DFT results

r²SCAN+D3(BJ) run on ZnYAsS (R-3m), on the lattice of YZnPS finished: lowest Γ-point phonon frequency excluding acoustic modes (imaginary reported as negative) = 41.09 1/cm
HISS run on TiCuAl6 (P4/mmm) finished: lowest Γ-point phonon frequency excluding acoustic modes (imaginary reported as negative) = 57.60 1/cm
HSE06 hybrid DFT run on Co2Si (Fm-3m), -1% biaxial strain in the (001) plane (remark: doubtful) finished: lowest Γ-point phonon frequency excluding acoustic modes (imaginary reported as negative) = 203.8 1/cm
r2SCAN meta-GGA run on HgMg3Te4 (P-43m), +1.5% uniaxial strain along [001] finished: lowest Γ-point phonon frequency excluding acoustic modes (imaginary reported as negative) = 33.40 1/cm
DFT (PBEsol) run on Mg2Ti4CN (P-3m1) finished: lowest Γ-point phonon frequency excluding acoustic modes (imaginary reported as negative) = 54.48 1/cm, e-ph resistivity at 300 K (I ∥ ab) = 22.44 micro-ohm cm, phonon-limited electrical resistivity ρc at 300 K = 55.35 micro-ohm cm, electron-phonon coupling parameter = 0.302, electronic MFP λe (T = 300 K) = 6.050 nm
DFT (PBEsol) run on MoTiN2 (P312) finished: lowest Γ-point phonon frequency excluding acoustic modes (imaginary reported as negative) = 153.1 1/cm, e-ph resistivity at 300 K (I ∥ ab) = 37.29 micro-ohm cm, phonon-limited electrical resistivity ρc at 300 K = 72.00 micro-ohm cm, electron-phonon coupling parameter = 0.391, electronic MFP λe (T = 300 K) = 5.103 nm
MACE-MPA-0 (machine-learned potential) run on Ni2GeSi (Pmc21) finished: lowest Γ-point phonon frequency excluding acoustic modes (imaginary reported as negative) = 121.3 1/cm
optB88-vdW run on LiGaS2 (I-42d) finished: lowest Γ-point phonon frequency excluding acoustic modes (imaginary reported as negative) = 131.1 1/cm
DFT (PBEsol) run on PtK2As2 (Cmcm), on the lattice of K2PtP2 finished: lowest Γ-point phonon frequency excluding acoustic modes (imaginary reported as negative) = 26.25 1/cm
HSE06 hybrid DFT run on CaLaCu2As2 (P-3m1) finished: lowest Γ-point phonon frequency excluding acoustic modes (imaginary reported as negative) = 90.05 1/cm
r2SCAN meta-GGA run on Sn2BaF6 (Immm) finished: lowest Γ-point phonon frequency excluding acoustic modes (imaginary reported as negative) = -107.5 1/cm, mean clamped-ion dielectric constant = 3.107, n_avg (long-wavelength limit, mean over directions) = 1.763
r2SCAN meta-GGA run on Ti2Sr2Ba2Te7Se (P1) finished: lowest Γ-point phonon frequency excluding acoustic modes (imaginary reported as negative) = 28.27 1/cm
rev-vdW-DF2 run on K2NiF4-type Ca2SiO4 (I4/mmm), +2% biaxial strain in the (100) plane finished: lowest Γ-point phonon frequency excluding acoustic modes (imaginary reported as negative) = 189.1 1/cm
MACE-MPA-0 (machine-learned potential) run on GaMnGe (P4/nmm), -2.4% uniaxial strain along [100], other dimensions held finished: lowest Γ-point phonon frequency excluding acoustic modes (imaginary reported as negative) = 96.01 1/cm
PET-MAD-S 1.6 (machine-learned potential) run on WSi (P4/nmm) finished: lowest Γ-point phonon frequency excluding acoustic modes (imaginary reported as negative) = 158.3 1/cm
r²SCAN+rVV10 run on WOCl4 (I4), -1% biaxial strain in the (001) plane finished: lowest Γ-point phonon frequency excluding acoustic modes (imaginary reported as negative) = 91.09 1/cm
r2SCAN meta-GGA run on SnPt2Rh (P4/mmm), +1.2% uniaxial strain along [110] finished: lowest Γ-point phonon frequency excluding acoustic modes (imaginary reported as negative) = 96.28 1/cm
HSE06 hybrid DFT run on Nb2Ge3 (I4/mmm) finished: lowest Γ-point phonon frequency excluding acoustic modes (imaginary reported as negative) = 103.8 1/cm
MACE-MPA-0 (machine-learned potential) run on CuPb2O4 (I4/mmm) finished: lowest Γ-point phonon frequency excluding acoustic modes (imaginary reported as negative) = -72.96 1/cm
PET-OMat-S (machine-learned potential) run on Sn4CuIr (P4/mmm) finished: lowest Γ-point phonon frequency excluding acoustic modes (imaginary reported as negative) = 61.60 1/cm
PET-MAD-S 1.6 (machine-learned potential) run on InCuZnZr (F-43m) finished: lowest Γ-point phonon frequency excluding acoustic modes (imaginary reported as negative) = 133.2 1/cm
r2SCAN meta-GGA run on SnCu10Ge (C2/m), at 1.5 GPa finished: lowest Γ-point phonon frequency excluding acoustic modes (imaginary reported as negative) = 64.27 1/cm
HSE06 hybrid DFT run on Pt2TiScCa (I-4m2) finished: lowest Γ-point phonon frequency excluding acoustic modes (imaginary reported as negative) = 98.25 1/cm
DFT (PBEsol) run on Ga2In5Sb3As4 (R3m), -2.4% uniaxial strain along [0001] finished: lowest Γ-point phonon frequency excluding acoustic modes (imaginary reported as negative) = 21.16 1/cm